First-principles data

barium manganese mercury sulfide (Ba2MnHgS4) in P4/mmm, no. 123, AFM stacking of FM (110) layers / PBE / mass density: 4.494 g cm⁻³ / avg. NN distance r_NN: 2.571 Å